First-principles data

| formula | case | functional | remark | valence band edge Ev relative to the vacuum above the top surface [eV] | EC − E_vac,top [eV] |
|---|---|---|---|---|---|
| 5-layer stack of WSe2 in AbA BcB CbC BcB AbA stacking | sites lettered from the bottom, anions in capitals | rev-vdW-DF2 | not checked against measurements | -5.043 | -4.003 |